Simulation summary

| Compound | System | Functional | Remark | Quadrupole coupling C_Q of ¹¹⁵In [MHz] |
|---|---|---|---|---|
| melt-quenched amorphous InGaZnO4 (quench rate 270 K/ps) | In atom (bonded to 5 O; to 6 O without the defect; 2.71 Å from the defect) at an O vacancy holding two H (charge +2; as one H on metal and a hydroxyl; the missing O was bonded to 1 In, 1 Ga and 2 Zn; nearest metals Ga at 1.8 Å, Zn at 2.1 Å, In at 2.3 Å, Zn at 2.5 Å and Zn at 3.3 Å) | LAK on r2SCAN geometries | such values missed their lab check, which had only other elements; a learned potential made the glass | 323 |